* ytterbium oxide (No. 167): PBEsol with Hubbard-I f levels calculated Hubbard-I band gap, where it vanishes or is determined by a 4f level 4.2 eV